Relaxed structures from a DFT study of the aqueous equilibrium [Ce(C3H2O4)2(H2O)4]⁻ ⇌ [Ce(C3H2O4)2(OH)(H2O)2]²⁻ + H2O + H⁺; ligand, in any protonation state: malonate

They can include metastable forms and fragments. Learned potentials proposed many of the starting structures.

A dissolved species (6 C, 1 Ce, 14 H and 13 O atoms, charge -1, doublet), relaxed in B3LYP-D4 in a continuum of water:
34
pbc="F F F"
Ce 0.423 -0.378 0.089
O -1.831 2.508 -0.335
C -2.376 2.113 0.746
O -3.282 1.239 0.793
C -1.844 2.692 2.049
C -0.679 1.87 2.627
O -0.044 2.355 3.587
O -0.439 0.73 2.112
H -2.637 2.702 2.812
H -1.496 3.725 1.905
O 0.101 -2.436 -1.181
C 0.56 -2.891 -2.284
O 0.35 -4.051 -2.696
C 1.391 -1.94 -3.152
C 2.581 -1.299 -2.432
O 2.34 -0.649 -1.355
O 3.719 -1.419 -2.926
H 1.736 -2.461 -4.051
H 0.72 -1.118 -3.455
O 0.86 2.19 -0.352
O -2.039 -1.222 0.572
O 0.888 -2.3 1.785
O 2.505 0.351 1.54
O -1.038 0.47 -1.869
H -0.067 2.533 -0.306
H 1.326 2.599 0.393
H -2.588 -0.403 0.62
H -2.399 -1.733 -0.169
H 0.787 -2.048 2.716
H 0.311 -3.071 1.666
H 3.192 -0.321 1.675
H 2.206 0.593 2.431
H -1.51 1.234 -1.441
H -1.727 -0.164 -2.118

A dissolved species (6 C, 1 Ce, 12 H and 12 O atoms, charge -1, doublet), relaxed in B3LYP-D4 in a continuum of water:
31
pbc="F F F"
Ce 0.421 -0.57 0.196
O 3.108 1.72 3.066
C 2.727 1.163 2.02
O 1.509 0.824 1.801
C 3.745 0.878 0.913
C 3.842 -0.598 0.508
O 2.763 -1.179 0.137
O 4.954 -1.16 0.537
H 3.414 1.433 0.018
H 4.732 1.246 1.212
O -3.904 2.007 0.977
C -3.48 1.24 0.086
O -3.406 -0.031 0.214
C -3.012 1.825 -1.248
C -1.533 1.563 -1.517
O -0.769 1.43 -0.501
O -1.127 1.486 -2.7
H -3.602 1.394 -2.071
H -3.165 2.916 -1.259
O 1.03 -0.139 -2.298
O 0.509 -3.091 0.802
O -1.457 -0.743 1.955
O -1.661 -1.623 -1.023
H 1.02 -0.908 -2.888
H 0.31 0.466 -2.618
H 1.255 -3.383 1.351
H -0.281 -3.483 1.207
H -1.607 -1.623 2.335
H -2.288 -0.515 1.462
H -1.645 -1.504 -1.985
H -2.401 -1.04 -0.691

A dissolved species (6 C, 1 Ce, 10 H and 11 O atoms, charge -1, doublet), relaxed in B3LYP-D4 in a continuum of water:
28
pbc="F F F"
Ce -0.588 -0.417 -0.082
O 1.445 -0.144 1.184
C 2.035 0.705 1.941
O 3.244 0.658 2.227
C 1.198 1.862 2.517
C -0.292 1.573 2.469
O -0.838 1.578 1.31
O -0.906 1.266 3.516
H 1.535 2.067 3.54
H 1.419 2.745 1.894
O 0.708 -1.32 -1.923
C 1.369 -0.791 -2.884
O 1.925 -1.449 -3.785
C 1.49 0.737 -2.899
C 0.148 1.471 -2.838
O -0.605 1.231 -1.828
O -0.149 2.271 -3.745
H 2.053 1.057 -3.782
H 2.055 1.019 -1.994
O -3.062 -0.685 -0.777
O -0.549 -3.021 0.292
O -1.882 -1.08 2.178
H -0.275 -3.522 -0.492
H -1.725 -0.345 2.809
H -3.587 -1.364 -0.323
H -1.379 -3.434 0.58
H -3.256 -0.796 -1.722
H -1.534 -1.871 2.618

A dissolved species (6 C, 1 Ce, 8 H and 10 O atoms, charge -1, doublet), relaxed in B3LYP-D4 in a continuum of water:
25
pbc="F F F"
Ce -0.03 -0.044 0.02
O -0.827 -0.277 2.301
C -1.496 -1.179 2.918
O -2.004 -1.015 4.045
C -1.65 -2.539 2.228
C -2.282 -2.482 0.834
O -1.722 -1.722 -0.036
O -3.284 -3.179 0.595
H -2.224 -3.218 2.867
H -0.633 -2.949 2.1
O 1.083 -0.076 -2.127
C 1.236 0.797 -3.053
O 1.703 0.536 -4.178
C 0.84 2.243 -2.731
C -0.608 2.423 -2.265
O -1.339 3.235 -2.862
O -0.993 1.732 -1.254
H 1.486 2.573 -1.899
H 1.032 2.883 -3.599
O 2.032 -1.425 0.73
O 1.159 1.996 1.088
H 2.885 -1.222 0.315
H 2.214 -1.483 1.682
H 1.643 2.562 0.464
H 1.778 1.831 1.817

A dissolved species (6 C, 1 Ce, 8 H and 10 O atoms, charge -1, doublet), relaxed in B3LYP-D4 in a continuum of water:
25
pbc="F F F"
Ce -0.066 -0.161 0.059
O -1.989 0.622 1.336
C -3.25 0.443 1.204
O -4.092 0.784 2.058
C -3.738 -0.209 -0.096
C -3.129 -1.584 -0.385
O -1.848 -1.657 -0.46
O -3.883 -2.559 -0.553
H -4.831 -0.282 -0.088
H -3.433 0.457 -0.921
O 1.682 -1.535 0.943
C 2.924 -1.688 0.66
O 3.625 -2.611 1.114
C 3.568 -0.653 -0.268
C 2.888 -0.505 -1.634
O 1.638 -0.22 -1.644
O 3.572 -0.644 -2.666
H 4.629 -0.889 -0.407
H 3.486 0.325 0.237
O -0.601 2.011 -1.218
O 1.058 1.468 1.725
H 0.741 2.386 1.732
H -1.114 2.684 -0.743
H 2.023 1.529 1.639
H 0.142 2.487 -1.623

A dissolved species (6 C, 1 Ce, 8 H and 10 O atoms, charge -1, doublet), relaxed in B3LYP-D4 in a continuum of water:
25
pbc="F F F"
Ce 0.165 0.039 -0.163
O 0.183 -1.521 -1.986
C -0.012 -2.785 -2.089
O -0.203 -3.367 -3.172
C 0.022 -3.61 -0.798
C -0.956 -3.152 0.289
O -0.913 -1.918 0.643
O -1.727 -3.986 0.796
H 1.038 -3.503 -0.377
H -0.15 -4.667 -1.027
O 0.346 1.728 1.607
C -0.003 2.915 1.27
O 0.798 3.765 0.821
C -1.489 3.223 1.333
C -2.284 2.495 0.234
O -1.714 1.527 -0.385
O -3.446 2.874 0.004
H -1.68 4.301 1.249
H -1.895 2.874 2.296
O 1.744 1.884 -1.166
O 2.25 -1.015 0.92
H 2.688 1.675 -1.237
H 1.685 2.649 -0.553
H 3.084 -0.519 0.889
H 2.467 -1.907 0.603

A dissolved species (6 C, 1 Ce, 16 H and 14 O atoms, charge -1, doublet), relaxed in B3LYP-D4 in a continuum of water:
37
pbc="F F F"
Ce 0.067 0.67 0.119
O -0.043 -0.869 2.151
C -1.314 -0.897 2.178
O -1.988 -0.432 1.209
C -2.023 -1.408 3.407
C -2.26 -0.303 4.461
O -1.865 0.876 4.215
O -2.841 -0.655 5.516
H -1.431 -2.202 3.884
H -3.003 -1.824 3.134
O -0.293 -1.392 -1.204
C -0.192 -1.546 -2.461
O -0.49 -0.641 -3.294
C 0.368 -2.855 -2.975
C 1.906 -2.818 -3.118
O 2.563 -2.014 -2.39
O 2.418 -3.615 -3.94
H -0.071 -3.108 -3.949
H 0.136 -3.664 -2.265
O -0.071 3.258 -0.452
O 2.238 -0.627 -0.148
O -0.683 2.124 2.189
O 2.046 1.843 1.44
O 1.168 1.406 -2.245
O -1.822 1.098 -1.64
H 0.425 3.813 0.17
H 0.444 3.277 -1.276
H 3.072 -0.143 -0.057
H 2.307 -1.154 -0.996
H -1.138 1.634 2.933
H -1.286 2.839 1.937
H 1.546 2.433 2.029
H 2.633 2.423 0.929
H 2.098 1.136 -2.296
H 0.692 0.787 -2.839
H -1.473 0.542 -2.383
H -1.839 2.007 -1.977

A dissolved species (6 C, 1 Ce, 14 H and 13 O atoms, charge -1, doublet), relaxed in B3LYP-D4 in a continuum of water:
34
pbc="F F F"
Ce 0.274 -0.691 -0.286
O -1.34 -0.222 2.98
C -2.05 0.212 2.027
O -1.904 -0.165 0.822
C -3.09 1.274 2.321
C -2.507 2.703 2.258
O -1.519 2.92 1.494
O -3.071 3.579 2.956
H -3.892 1.228 1.567
H -3.532 1.117 3.313
O 0.295 -0.546 -2.689
C 1.077 -0.064 -3.58
O 1.01 -0.361 -4.789
C 2.129 0.954 -3.127
C 3.033 0.474 -1.987
O 4.267 0.451 -2.166
O 2.47 0.137 -0.888
H 1.579 1.835 -2.756
H 2.74 1.256 -3.983
O -0.012 -2.337 1.793
O 1.721 -2.813 -0.826
O -0.307 1.776 -0.567
O -1.378 -2.575 -1.077
O 1.201 0.495 1.9
H 0.816 -2.558 2.245
H -0.473 -1.694 2.39
H 1.557 -3.596 -0.278
H 2.675 -2.646 -0.753
H -0.785 2.164 0.222
H 0.43 2.374 -0.761
H -1.639 -2.472 -2.006
H -2.211 -2.583 -0.58
H 1.969 0.041 2.28
H 0.468 0.332 2.531

A dissolved species (6 C, 1 Ce, 16 H and 14 O atoms, charge -1, doublet), relaxed in B3LYP-D4 in a continuum of water:
37
pbc="F F F"
Ce 0.07 0.653 0.145
O -0.012 -0.875 2.181
C -1.282 -0.946 2.199
O -1.963 -0.512 1.222
C -1.983 -1.468 3.428
C -2.296 -0.355 4.453
O -1.934 0.833 4.198
O -2.9 -0.709 5.493
H -1.358 -2.219 3.933
H -2.935 -1.943 3.149
O -0.219 -1.419 -1.183
C -0.16 -1.562 -2.443
O -0.559 -0.681 -3.258
C 0.477 -2.824 -2.987
C 1.998 -2.664 -3.208
O 2.625 -1.814 -2.506
O 2.53 -3.411 -4.063
H 0.012 -3.114 -3.938
H 0.348 -3.647 -2.267
O -0.12 3.231 -0.432
O 2.295 -0.554 -0.193
O -0.721 2.101 2.202
O 2.024 1.842 1.476
O 1.051 1.428 -2.267
O -1.89 1.015 -1.551
H 0.353 3.239 -1.282
H 0.393 3.809 0.152
H 3.101 -0.024 -0.11
H 2.366 -1.039 -1.065
H -1.187 1.604 2.934
H -1.328 2.808 1.936
H 1.52 2.428 2.066
H 2.611 2.427 0.971
H 1.986 1.184 -2.344
H 0.576 0.796 -2.848
H -1.549 0.463 -2.301
H -1.94 1.921 -1.892

A dissolved species (6 C, 1 Ce, 12 H and 12 O atoms, charge -1, doublet), relaxed in B3LYP-D4 in a continuum of water:
31
pbc="F F F"
Ce 0.051 -0.347 0.748
O -2.286 0.359 0.36
C -2.816 1.24 -0.401
O -3.99 1.646 -0.275
C -1.957 1.802 -1.536
C -0.664 2.489 -1.083
O 0.086 1.862 -0.26
O -0.389 3.612 -1.553
H -1.651 0.949 -2.165
H -2.547 2.493 -2.147
O 4.125 -0.834 -1.304
C 2.931 -0.515 -1.131
O 2.366 -0.485 0.018
C 2.092 -0.11 -2.345
C 0.813 -0.928 -2.556
O 0.047 -1.111 -1.548
O 0.559 -1.355 -3.701
H 2.703 -0.145 -3.253
H 1.768 0.932 -2.18
O -1.028 -2.738 0.682
O -1.65 -0.592 2.878
O 1.276 -1.813 2.622
O 1.026 1.284 2.56
H -1.444 0.021 3.601
H 1.708 0.889 3.126
H 2.151 -2.096 2.311
H -1.746 -2.859 1.324
H -1.428 -2.924 -0.182
H 1.443 2.068 2.168
H 0.814 -2.635 2.849
H -2.363 -0.158 2.372

A dissolved species (6 C, 1 Ce, 10 H and 11 O atoms, charge -1, doublet), relaxed in B3LYP-D4 in a continuum of water:
28
pbc="F F F"
Ce -0.121 0.154 -0.446
O 0.939 0.999 1.565
C 1.253 2.102 2.133
O 2.103 2.201 3.038
C 0.546 3.386 1.662
C -0.691 3.084 0.836
O -0.492 2.602 -0.334
O -1.831 3.225 1.338
H 0.305 3.998 2.541
H 1.276 3.937 1.047
O 3.173 -3.005 -0.625
C 2.033 -2.506 -0.571
O 1.796 -1.259 -0.748
C 0.834 -3.423 -0.308
C -0.045 -3.012 0.878
O -0.526 -1.825 0.875
O -0.272 -3.847 1.775
H 1.179 -4.454 -0.174
H 0.196 -3.379 -1.208
O -1.503 -1.252 -2.136
O -2.522 0.569 0.562
O 0.699 0.982 -2.769
H -2.074 -1.927 -1.735
H -2.071 -0.776 -2.763
H -2.522 1.496 0.894
H -2.718 0.016 1.334
H 0.908 0.291 -3.417
H 0.146 1.622 -3.245

A dissolved species (6 C, 1 Ce, 8 H and 10 O atoms, charge -1, doublet), relaxed in B3LYP-D4 in a continuum of water:
25
pbc="F F F"
Ce -0.519 -0.649 0.225
O 1.685 -1.114 1.062
C 2.647 -0.417 1.545
O 3.795 -0.862 1.731
C 2.341 1.032 1.938
C 1.701 1.881 0.836
O 0.618 1.444 0.305
O 2.235 2.96 0.518
H 1.615 0.988 2.769
H 3.253 1.519 2.298
O 0.019 -1.104 -2.057
C -0.33 -0.605 -3.187
O -0.061 -1.129 -4.283
C -1.098 0.721 -3.163
C -2.377 0.701 -2.32
O -2.266 0.35 -1.092
O -3.454 1.041 -2.847
H -1.331 1.033 -4.186
H -0.427 1.469 -2.706
O -1.36 0.195 2.544
O -1.221 -3.025 0.994
H -1.769 -0.466 3.125
H -0.677 0.622 3.086
H -0.85 -3.354 1.829
H -2.169 -3.231 1.035
